fluorinated rutile SnO2(110), with 4.7 terminal F and 4.7 bridging F per nm², after adsorbing 0.8 HF per nm², 1.29 nm² cell / HSE06//r²SCAN+rVV10 (remark: sensitive to the slab's thickness) / surface-modification-induced change in vacuum level relative to the electrostatic potential at the slab center: 0.00 eV
RhSi in P213, free-standing 0.86 nm diameter [110] nanowire, 30 atoms per repeat, as Rh15Si15 / r²SCAN (remark: magnetic here, unlike the bulk, perhaps spuriously; functionals differ widely on its moments; another spin state competes) / density of states at the Fermi level: 0.358 states/(eV atom)
wurtzite AlN with Ca on 8.33% of the cation sites and O on 8.33% of the anion sites, stress-free, one quasi-random Al44Ca4N44O4 cell, single domain / r²SCAN+rVV10 (remark: not checked against measurements) / elastic modulus C11: 356 GPa / elastic modulus C12: 142 GPa / elastic modulus C13: 110 GPa / elastic modulus C33: 319 GPa / elastic modulus C44: 107 GPa
amorphous indium-zinc oxide (1:2 In:Zn), 24 In atoms, no defects, quench #2 / HSE06 on r²SCAN geometries (remark: such values missed their lab check, which had only other elements; a learned potential made the glass) / average magnitude of the ¹¹⁵In quadrupole coupling constant C_Q over all In atoms: 187 MHz / mean absolute ¹¹⁵In C_Q of the 10 InO5 sites: 185 MHz / mean absolute ¹¹⁵In C_Q of the 12 InO6 sites: 182 MHz
antimony cluster (n = 3) on a bare AlN(10-10) substrate, lowest-energy 3D or upright configuration / r²SCAN+rVV10 / shortest Sb-Sb bond length in the cluster: 2.71 angstrom / shortest distance to a surface N atom: 2.10 angstrom / Bader charge transfer from the cluster to the support (positive when the cluster loses electrons): -0.21 e / Hirshfeld net spin population N↑ − N↓ of the cluster: 0.7 μ_B / metal–support adhesion energy of the whole cluster, with the free cluster held in its adsorbed shape (positive if bound): 3.77 eV
reaction Al(EtCp)I* → AlI* + (EtCp)* on Al/Co-terminated CoAl(110) / harmonic transition-state theory on rev-vdW-DF2 (remark: this method missed its lab check on barriers) / log10 of the rate constant of the forward reaction in s⁻¹ at 200 °C: 7.5 / log10 of the rate constant of the forward reaction in s⁻¹ at 300 °C: 8.4 / log10 of the rate constant of the forward reaction in s⁻¹ at 400 °C: 9.1 / lg(k_rev/s⁻¹) at 300 °C, site-normalised, unit coverages: 8.4
gaseous SiH3(vinyl), name: vinylsilane / ωB97M-V without VV10//ωB97X-D3(BJ) (remark: not checked against measurements) / isotropic static electronic polarizability: 8.10 Å3
single Rh atom adsorbed on monolayer MoS2 / PBEsol (remark: the same calculation in r2SCAN+rVV10 missed its lab check on metal adatoms) / energy change on adsorbing an isolated atom on the surface (negative if bound): -3.848 eV